First-principles data

Formula & Space group & Case & Theory & Remark & Result \\
\hline
Ti2Cu3 & C2/m & on the lattice of Ti2Pd3 & PBEsol & without LO-TO splitting & highest Γ-point phonon frequency 239 cm⁻¹ \\
ScAu4Al & F-43m & - & SevenNet-0 (machine-learned potential) & - & average volume per atom 19 Å³ per atom \\
BaRh2Cd & R-3m & - & WC & doubtful & average electron speed at the Fermi level 2.195 10⁵ m/s \\
Cs2O8IBr & I-4m2 & +1% biaxial strain in the (001) plane & LDA & - & energy relative to the unstrained structure 0.557 meV atom⁻¹; average in-plane stress (tensile positive) 0.438 GPa \\